Computed values

Crystal	Space group	Case	Functional	Remark	Result
Sb diffusion along the coincidence interface of Ru(0001) with Ti-terminated TiN(111)	-	matched at 16:13 surface cells, rotated by 13.9°, TiN strained by 0.3% and 0.3%	RPBE	the same calculation in r2SCAN missed its lab check; an idealized interface	Em of the Sb–vacancy complex on Ru sites, ∥ [21̄1̄0] 2.26 eV; Em of the Sb–vacancy complex on Ru sites, ∥ [011̄0] 2.26 eV
clean anatase TiO₂(001)	-	etch step *TiF2 + HF(g) → *TiF2-F + H (on 1 F) (HF splitting its H-F bond; once the site has reacted with 2 HF), 1.28 nm² cell	ωB97M-V//r2SCAN+rVV10	not checked against measurements; a barrierless path may exist; a higher saddle may lie on the way; a lower path may exist; the saddle may be that of another motion; the surface is metastable, as it has a lower form	activation barrier relative to the adsorbed state 1.44 eV; energy of the TS referenced to the separated reactants 0.69 eV
clean Cu(111)	-	Si atom (bonded to O and 3 C) of intact adsorbed SiMe3(OH), coverage 1.14 per nm²	r2SCAN on r2SCAN+rVV10 geometries	the hole is probably overscreened in this small cell	Bader atomic charge q(Si) in the core-hole final state, hole charge counted 2.19 e; change in adsorbate Bader electron population from the ground state to the core-hole state (overestimates electron transfer) 0.35
AlN	P63mc	recoiling Al atom, wurtzite structure, bonded to 4 N, 192-atom cell at 0 K	r2SCAN molecular dynamics	not checked against measurements	average threshold displacement energy for any permanent damage, averaged over 6 random recoil directions 52.1 eV; minimum Ed over 12 tried directions, any surviving damage 19.7 eV; average threshold displacement energy for a Frenkel pair (not necessarily of the PKA), 6 randomly chosen directions 52.1 eV; lowest threshold displacement energy for a Frenkel pair, not necessarily of the struck atom, of 12 directions tried 19.7 eV
formation of Ti₅Si₃(s) + 3 SiH₃CH₃(g) + 15 SiH₃Cl(g) + 2 CH₄(g) from 5 Ti(CH₃)Cl₃(g) + 7 Si₃H₈(g)	-	-	CCSD(T) with measured sublimation enthalpies and rev-vdW-DF2's formation energy of the solid	-	298 K reaction enthalpy -6.56 eV
MgO	-	Ga-H pair (Ga(Mg)–Hᵢ), charge -1, spin 1/2, about C3v symmetry, nucleus: Mg with 1 H at 1.84 Å and 6 O at 2.11 to 2.25 Å, 2.88 Å from the atom with the most spin, mean of 3 alike	PBEsol on HSE06 geometries	this charge is never the stable one	CQ(²⁵Mg) -3.11 MHz; Voronoi spin population of the atom 0.004 electrons
H interstitial in amorphous In-Nb-O (In:Nb = 5:1)	-	charge -1, with H bonded to In at 1.91 Å, In at 1.91 Å, In at 2.10 Å, and 2.27 Å from the nearest O	r2SCAN meta-GGA	a learned potential made the glass; this method's wavenumbers just missed their lab check	top harmonic frequency among the H vibrations 1557 cm⁻¹; Bader charge of the hydrogen atom -0.47 e
Ir(100) + 0.9 I/nm² (adsorbed on the bare surface)	-	1.18 nm² cell	r2SCAN+rVV10	-	number of broken back bonds per cell 0
bare tetragonal SrTiO3(001), SrO-ended	-	ordered monolayer of the carboxylic acid C13H26O2 (R-COOH → RCOO* + H*, R = dodecyl, H* on a surface anion), 4.95 molecules per nm², 3 per cell	BEEF-vdW on rev-vdW-DF2 geometries	not checked against measurements; includes a rearrangement of the surface	reaction energy per molecule relative to the uncoated surface and gas-phase molecules (negative = favorable) -2.60 eV
polar orthorhombic HfO₂	Pca2₁	C-Ti pair (C(O)–Ti(Hf)), charge -1, spin 1/2, on the O site with 3 Hf at a mean 2.10 Å, about C1 symmetry, nucleus: Ti with 1 C at 1.89 Å and 6 O at 2.07 to 2.38 Å, part of the defect, 1.89 Å from the atom with the most spin	HSE06 hybrid DFT	transition-metal guests' couplings missed their lab check; this charge is never the stable one; much of the isotropic part may be the PAW potential's error; the electron may be partly the host's own; the orbital term is left out, and may be large	A_iso(⁴⁷Ti) 1.94 MHz
Au(100) + 0.7 H/nm² (adsorbed on the bare surface)	-	reaction H(g) → H(surface), 1.34 nm² cell	rev-vdW-DF2//r2SCAN+rVV10	r2SCAN+rVV10 missed its lab check	coverage-averaged reaction energy, 0 → this coverage -2.32 eV
Rh interstitial in a-Ge₂As₃Se₅	-	Fermi level at mid-gap	DD-PBE0 on r2SCAN geometries	not checked against measurements; a learned potential made the glass; no lower charge was tried; the guest binds to a flaw of the glass in some cells	thermodynamically stable charge state -1 e
amorphous indium-zinc oxide (1:1 In:Zn)	-	O atom (bonded to 2 In and 1 Zn; to 3 In and 1 Zn without the defect; 3.65 Å from the defect) at interstitial H (charge +1; as a hydroxyl; nearest metals Zn at 2.5 Å, Zn at 2.6 Å, Zn at 2.6 Å, In at 2.6 Å and In at 2.8 Å)	r2SCAN meta-GGA	not checked against measurements; a learned potential made the glass; without the cell's charged background, about 0.2 eV higher per unit of positive charge; with the core hole its sign may differ	ΔEB(O 1s, initial state) with respect to the pristine-film O average -0.32 eV; defect-induced initial-state shift in the O 1s binding energy of the same atom -0.47 eV
single Mg atom adsorbed on clean InP(110)	-	-	rev-vdW-DF2	the same calculation in r2SCAN+rVV10 missed its lab check on metal adatoms; the adatom is metastable, as it's lower once it enters or rearranges the surface	Ead, free-atom reference (negative for exothermic adsorption) -1.489 eV
reaction NiCp(NO)* → Ni(Cp)* + NO* on Ni-terminated δ-Ni2Si(100) (axes b < a < c) precovered with 13.4 Si per nm²	-	1.05 nm² cell	RPBE//rev-vdW-DF2	it binds differently on the clean surface	TS energy shift, covered minus clean surface, gas-referenced 0.26 eV
dissociation of adsorbed CCHC to adsorbed CHC and C on the Rh(111) surface with atomic carbon preadsorbed at a coverage of 4.0 nm⁻²	-	1.01 nm² cell	rev-vdW-DF2	this method missed its lab check on clean surfaces' barriers; the layer rearranges into a higher form than its reference, and a lower one may exist	forward activation barrier from the adsorbed reactant 1.44 eV; reverse reaction barrier with respect to separately adsorbed products 0.87 eV; TS energy shift, covered minus clean surface, gas-referenced 0.88 eV